Computed values

Task: estimate the r2SCAN on HSE06 geometries result for Hg_Hf in monoclinic hafnium oxide (charge -1, spin 1/2, about C1 symmetry, nucleus: Hf with 7 O at 2.05 to 2.26 Å, 2.08 Å from the atom with the most spin) (remark: the isotropic part lacks core polarization).
Answer: ¹⁷⁷Hf Fermi contact hyperfine interaction -14.6 MHz and ¹⁷⁷Hf anisotropic hyperfine parameter b (A∥ = a + 2b) 1.15 MHz